transition-state theory on r²SCAN+rVV10 run on bare W(110) slab, reaction [C4H9S]* + HfCp2Me2 → Me* + [C4H9S]Hf(C5H5)2Me (HfCp2Me2 = bis(cyclopentadienyl)dimethylhafnium) at a full inhibitor layer of butanethiol (bound by BuSH → C4H9S* + ½ H2; 6.1 per nm²), less one molecule per cell,, cell footprint 1.48 nm², gas pressure set to 10 Pa (remark: not checked against measurements; from a constrained structure, not a true saddle; the reference layer relaxed to a lower form; with estimated vibrations) finished: log10 of the prefactor of the reaction from the adsorbed state in s⁻¹ (250 °C) = 10.0, log10 of the rate constant of the reaction from the adsorbed state in s⁻¹ (250 °C) = -34.1
rev-vdW-DF2//r²SCAN+rVV10 run on amorphous SiO2 with 4.1×10¹⁴ OH/cm², reaction O-H* + Y(MeCp)3 → O-Y(MeCp)2* + MeCpH (Y(MeCp)3 = tris(methylcyclopentadienyl)yttrium), cell footprint 1.45 nm² (remark: r2SCAN+rVV10 missed its lab check on barriers; one patch of a glass that a learned potential made; the slab has a lower form) finished: activation barrier (from the adsorbed state) = 0.51 eV, transition-state energy (relative to the separated reactants) = -0.75 eV
transition-state theory on r²SCAN+rVV10 run on Mo(110)-(2×1)-O (0.5 ML, threefold hollow sites), MoCl5 adsorbed, cell footprint 1.12 nm² (remark: not checked against measurements; includes a rearrangement of the surface; the adsorbed molecule has a nearly broken bond) finished: Arrhenius activation energy of molecular desorption (250 °C) = 3.24 eV, log10 of the prefactor of molecular desorption in s⁻¹ (250 °C) = 17.7, log10 of the rate constant of molecular desorption in s⁻¹ (150 °C) = -21.0, log10 of the rate constant of molecular desorption in s⁻¹ (250 °C) = -13.5, log10 of the rate constant of molecular desorption in s⁻¹ (350 °C) = -8.5, log10 of the rate constant of molecular desorption in s⁻¹ (450 °C) = -5.0
optB88-vdW//r²SCAN+rVV10 run on amorphous HfO2 with 6.7×10¹⁴ OH/cm², reaction O-H* + Hf(NO3)4 → O-Hf(NO3)3* + HNO3 at a full inhibitor layer of bis(dimethylamino)dimethylsilane (bound by SiMe2(NMe2)2 + H* → SiC4H12N* + C2H7N; 1.7 per nm²), cell footprint 1.19 nm² (remark: not checked against measurements; one patch of a glass that a learned potential made) finished: reaction energy (from the separated reactants to the adsorbed products) = -1.25 eV, reaction energy (from the separated reactants to the separated products) = -1.47 eV
rev-vdW-DF2//r²SCAN+rVV10 run on F-terminated amorphous Al2O3 (7.2 F nm⁻²), reaction F* + HfCl4 → Cl* + HfFCl3 at a full inhibitor layer of (dimethylamino)trimethylsilane (bound by SiMe3(NMe2) → SiMe3(NMe2)*; 0.9 per nm²), cell footprint 1.11 nm² (remark: not checked against measurements; one patch of a glass that a learned potential made; the slab has a lower form) finished: reaction energy (from the separated reactants to the adsorbed products) = -1.11 eV, reaction energy (from the separated reactants to the separated products) = 0.01 eV
transition-state theory on HSE06-D3(BJ)//r²SCAN+rVV10 run on native cobalt oxide, modelled as wurtzite CoO(0001) with 5.7 bridging OH/nm², reaction Hf(NO3)4 → Hf(NO3)3* + NO3*, cell footprint 1.40 nm², gas pressure set to 10 Pa (remark: r2SCAN+rVV10 missed its lab check on sticking probabilities; a lower path may exist; includes a rearrangement of the surface; the adsorbed molecule has a nearly broken bond) finished: Arrhenius activation energy of the reaction from the adsorbed state (250 °C) = 0.92 eV, log10 of the rate constant of the reaction from the adsorbed state in s⁻¹ (250 °C) = 2.4, log10 of the forward rate per site in s⁻¹, ignoring the reverse reaction (250 °C) = 2.4
transition-state theory on optB88-vdW//r²SCAN+rVV10 run on amorphous TiO2 with 4.1 OH per nm², carrying the product of O-H* + Ru(chd)(CO)3 → O-Ru(CO)3(chd·H)*, reaction Ru(CO)3(chd·H)* + H2 → Ru(CO)2(chd·H)(H2)* + CO, cell footprint 1.46 nm², gas pressure set to 10 Pa (remark: not checked against measurements; a lower path may exist; one patch of a glass that a learned potential made; the ligand could probably leave far faster unaided; with estimated vibrations) finished: log10 of the net rate per site in s⁻¹, ignoring competing reactions (150 °C) = -12.9, log10 of the net rate per site in s⁻¹, ignoring competing reactions (250 °C) = -9.8, log10 of the net rate per site in s⁻¹, ignoring competing reactions (350 °C) = -7.7, log10 of the net rate per site in s⁻¹, ignoring competing reactions (450 °C) = -6.2
optB88-vdW//r²SCAN+rVV10 run on bare TiN(100), reaction [CH3O3S]* + Ru(tmm)(CO)3 → [CH3O3S]Ru(tmm)(CO)2* + CO (Ru(tmm)(CO)3 = tricarbonyl(trimethylenemethane)ruthenium) at a full inhibitor layer of methanesulfonic acid (bound by MeSO3H → CH3SO3* + ½ H2; 5.6 per nm²), less one molecule per cell,, 1.78 nm² cell (remark: not checked against measurements; from a constrained structure, not a true saddle; its electronic state is in doubt) finished: transition-state energy (relative to the separated reactants) = 1.02 eV, activation barrier (from the adsorbed state) = 1.99 eV
optB88-vdW//r²SCAN+rVV10 run on bare Ru(0001) slab, reaction Ru(tmm)(CO)3 → C7H5O3Ru* + H* (by C-H scission; Ru(tmm)(CO)3 = tricarbonyl(trimethylenemethane)ruthenium) at a full inhibitor layer of benzoic acid (bound by PhCOOH → C7H5O2* + ½ H2; 1.9 per nm²), cell footprint 1.57 nm² (remark: not checked against measurements; the inhibitors move aside, over an unknown barrier) finished: transition-state energy (relative to the separated reactants) = 1.36 eV, shift of the transition-state energy by the inhibitor (inhibited less uninhibited surface, each at its best site) = 4.08 eV, reaction energy (from the separated reactants to the adsorbed products) = 1.08 eV
optB88-vdW//r²SCAN+rVV10 run on bare Cu(111) slab, bis(cyclopentadienyl)dimethylhafnium adsorbed on a full inhibitor layer of butanethiol (bound by BuSH → C4H9S* + ½ H2; 6.1 per nm²), less one molecule per cell,, cell footprint 1.48 nm² (remark: not checked against measurements) finished: molecular adsorption energy (negative if bound) = -0.80 eV
HSE06-D3(BJ)//r²SCAN+rVV10 run on hydroxylated monoclinic ZrO2(-111), with 4.5 bridging OH per nm², carrying the product of O-H* + Ru(cymene)(chd) → O-Ru(cymene)(chd·H)*, reaction Ru(cymene)(chd·H)* + H2 → Ru(chd·H)(H2)* + cymene (with the co-reactant's H-H bond parted), cell footprint 1.33 nm² (remark: not checked against measurements) finished: reaction energy (from the separated reactants to the separated products) = 1.96 eV
transition-state theory on optB88-vdW//r²SCAN+rVV10 run on bare WC(0001), ending in W, HfCl4 adsorbed on a full inhibitor layer of (dimethylamino)trimethylsilane (bound by SiMe3(NMe2) → SiC4H12N* + CH3*; 1.1 per nm²), 0.88 nm² cell (remark: not checked against measurements; with estimated vibrations) finished: Arrhenius activation energy of molecular desorption (250 °C) = 1.72 eV, log10 of the rate constant of molecular desorption in s⁻¹ (150 °C) = -3.0, log10 of the rate constant of molecular desorption in s⁻¹ (250 °C) = 1.0, log10 of the rate constant of molecular desorption in s⁻¹ (350 °C) = 3.6